First-principles data

Formula  Symmetry  Case  Functional  Remark  O 1s core-electron binding energy shift ΔCEBE referenced to defect-free bulk (initial-state model, mean of 2 atoms at a distance of 4.4 Å from the defect centre) [eV]  Initial-state O 1s core-level shift ΔEB with respect to the perfect crystal for the atom at 5.5 Å from the defect centre [eV]
indium gallium zinc oxide  P2/m  tin–fluorine complex (Sn_Ga–Fᵢ), row-ordered Ga/Zn, charge state 0  r2SCAN  such values missed their lab check  -0.23  -0.28